Computed values

## Nb<sub>2</sub>HfC<sub>3</sub> (space group P-3m1), Mo<sub>Nb</sub>, 1/8 substitution
DFT-PBEsol results
mean density of states in a window of roughly ±0.4 eV centred on E<sub>F</sub>: 0.314 states/eV per atom

## NiHfGe (space group Pnma), (010) surface plane, 7.7 Å thin film
r2SCAN+rVV10 results
work function Φ: 4.46 eV

## ZnLi<sub>3</sub>Ir<sub>2</sub>Mg<sub>2</sub> (space group C222)
DFT (r2SCAN) results
theoretical density: 7.566 g/cm³
mean NN distance: 2.667 Å
lattice constant a: 5.482 Å
lattice parameter b: 7.585 Å
length of lattice vector c: 5.481 Å
average distance from Zn to its 12 nearest neighbors: 2.721 Å

## InSiTeS<sub>2</sub>, nanosheet
DFT-PBEsol results
remark: doubtful: the cell and its end members may not have kept one structure
E<sub>mix</sub> (reference: InSiTe<sub>3</sub> and InSiS<sub>3</sub> sheets of the same type): 10.51 meV/atom

## HfTi5N4O6 (space group Cm), P substituting for N (site 1 of 4), 1 in 12
WC results
remark: doubtful: it includes the strain energy of another functional's geometry
substitution energy: 3.34 eV

## AlZnRhIr (space group F-43m), Ni<sub>Rh</sub>, 1/8 substitution
DFT (r2SCAN) results
remark: doubtful
substitution energy: 0.63 eV

## PtIr<sub>2</sub>Fe, (100) surface slab, about 8 Å thick, with manganese in place of the outermost iron
hybrid DFT (HSE06) results
work function Φ: 5.02 eV

## Tl<sub>13</sub>Na<sub>3</sub>K<sub>8</sub> (space group R-3m), V<sub>K</sub><sup>0</sup> (12-fold site), 24-atom supercell
DFT-PBEsol results
mean density of states in a window of roughly ±0.4 eV centred on E<sub>F</sub>: 0.520 states/eV per atom